## Na2InGaSe4 (space group I-42m)
r²SCAN results
lowest optical phonon frequency at Γ (imaginary shown as negative): 53.38 1/cm

## HfNiCu (space group I4mm)
HSE results
lowest optical phonon frequency at Γ (imaginary shown as negative): 159.6 1/cm

## Zn3CdBi2P2N8 (space group P1)
GGA-PBEsol results
V/N: 12.7 Å³ per atom

## Ga3In2P2As3 (space group R3m)
HISS+SOC results
calculated minimum vertical band gap: 1.112 eV